Computed values

[LAK on r2SCAN geometries] amorphous InGaZnO4, Zn atom (bonded to 4 O; 3.98 Å from the defect) at an O vacancy holding two H (charge 0; as two H on metals; the missing O was bonded to 2 Ga and 1 Zn; nearest metals Ga at 1.7 Å, Ga at 1.9 Å, Zn at 2.0 Å, Zn at 3.8 Å and In at 3.9 Å) (remark: such values missed their lab check; a learned potential made the glass): zinc-67 quadrupolar coupling C_Q = -12.1 MHz